DFT results

DFT (HSE06) run on corundum-type Cr2O3 finished: HSE06 generalized Kohn–Sham gap underlying the G₀W₀ calculation = 4.55 eV